DFT results

## 4H-SiC, defect pair of vanadium on the silicon site and a carbon antisite on the silicon site, 4H polytype, charge -1, spin 1, on the quasi-cubic site of Si and the quasi-cubic site of Si, about C1 symmetry, nucleus: Si with 4 C at 1.83 to 1.90 Å, 3.13 Å from the atom with the most spin
HSE results
remark: the isotropic part lacks core polarization
isotropic ²⁹Si hyperfine coupling a: -18.9 MHz
axial ²⁹Si hyperfine coupling b (A∥ = a + 2b): -0.91 MHz

## monolayer PtSSe on monolayer SnS$_2$, S-Pt-Se from the bottom, in AbC AbC stacking, bottom-up stacking notation, uppercase anions, strained into a commensurate 1×1 cell
rev-vdW-DF2 with spin-orbit coupling results
remark: not checked against measurements
valence band maximum relative to the vacuum above (at 0.31 of the way from Γ to K): -5.426 eV
share of the valence band maximum on layer 1 from the bottom: 15 %
share of the valence band maximum on layer 2 from the bottom: 85 %
conduction band minimum relative to the vacuum above (at M): -4.824 eV
share of the conduction band minimum on layer 1 from the bottom: 91 %
share of the conduction band minimum on layer 2 from the bottom: 9 %